When AtMnO₆Rb [P312] is calculated with r²SCAN, the unsigned on-site spin magnetic moment (Mn, w/ SOC) is 2.41 Bohr magnetons.